HSE06 gives tellurium on the oxygen site in monoclinic ZrO2 (space group No. 14) (charge +1, spin 1/2, on the O site with 3 Zr at a mean 2.09 Å, about C1 symmetry, nucleus: O with 4 Zr at 2.09 to 2.38 Å, 2.87 Å from the atom with the most spin) (remark: this charge is never the stable one) a net p spin on the atom (in its PAW sphere) of 0.009 electrons.
HSE06 predicts that silicon on the hafnium site neighboring aluminum on the hafnium site in monoclinic HfO2 (space group No. 14) (charge 0, spin 1/2, about C1 symmetry, nucleus: O with 4 Hf at 2.14 to 2.32 Å, 2.49 Å from the atom with the most spin) (remark: a lower, rearranged state exists) has a net p spin on the atom (in its PAW sphere) of 0.035 electrons.